Calculated properties

* ordered MoS0.25Te1.75 (Pm, no. 6), strained +2.4% in shear between [100] and [001]: rev-vdW-DF2 mean distance to the nearest neighbour 2.650 Å, shortest distance from Te to its first shell of neighbours 2.717 Å, longest distance from Te to its first shell of neighbours 2.758 Å
* TiMo2CN2 (P-3m1, no. 164), lattice fixed to that of TiNb2CN2: PBEsol mean distance to the nearest neighbour 2.163 Å, mean distance from the Mo site to its 6 nearest neighbours 2.199 Å
* ordered In0.2Ga0.8As0.2Sb0.8 (R3m, no. 160), +1% equibiaxial strain in (11-20), other strain components zero: PBE mean distance to the nearest neighbour 2.671 Å, shortest distance from Ga to its first shell of neighbours 2.516 Å, longest distance from Ga to its first shell of neighbours 2.717 Å
* chalcopyrite silver gallium diselenide, -3.6% equibiaxial strain in (001), other strain components zero: PBEsol mean distance to the nearest neighbour 2.412 Å, shortest distance from Ga to its first shell of neighbours 2.374 Å, longest distance from Ga to its first shell of neighbours 2.374 Å
* CrSiTe3, sheet, +1% biaxial strain in its plane: PBE mean distance to the nearest neighbour 2.549 Å, height between the outermost atoms 3.417 Å, shortest distance from Cr to its first shell of neighbours 2.792 Å, longest distance from Cr to its first shell of neighbours 2.792 Å
* AuAgPb3 (C2, no. 5), uniaxial strain ∥ [001]: -4.5%, transverse dimensions constant: r2SCAN mean distance to the nearest neighbour 2.896 Å, shortest distance from Pb to its first shell of neighbours 2.848 Å, longest distance from Pb to its first shell of neighbours 3.703 Å
* Sr3Fe2O5Cl2 (I4/mmm, no. 139), lattice fixed to that of Sr3Fe2O5Br2: PBE+D3(BJ) mean distance to the nearest neighbour 2.301 Å, mean distance from the Cl site to its 18 nearest neighbours 3.587 Å
* clinoenstatite (magnesium metasilicate) (P21/c, no. 14), strained +3.38% in shear between [010] and [001]: PBE mean distance to the nearest neighbour 1.709 Å, shortest distance from Mg to its first shell of neighbours 1.998 Å, longest distance from Mg to its first shell of neighbours 2.581 Å
* BaHf3O6 (P4/mmm, no. 123), lattice fixed to that of BaTi3O6: PBE mean distance to the nearest neighbour 2.102 Å, mean distance from the Hf site to its first shell of neighbours 2.306 Å
* TaWSe4, 2D form, ε_xx = +4.8%, other strain components zero, x ∥ shortest lattice vector: PBE mean distance to the nearest neighbour 2.576 Å, height between the outermost atoms 3.327 Å, shortest distance from Ta to its first shell of neighbours 2.612 Å, longest distance from Ta to its first shell of neighbours 2.615 Å
* chromium(III) iodide, 2D form, +1.5% in-plane biaxial strain: PBEsol mean distance to the nearest neighbour 2.699 Å, height between the outermost atoms 3.060 Å, shortest distance from Cr to its first shell of neighbours 2.699 Å, longest distance from Cr to its first shell of neighbours 2.699 Å
* ordered EuS0.5Te0.5 (P4/mmm, no. 123), uniaxial strain ∥ [001]: +2%, transverse dimensions constant: PBE mean distance to the nearest neighbour 3.109 Å, shortest distance from Te to its first shell of neighbours 3.109 Å, longest distance from Te to its first shell of neighbours 3.178 Å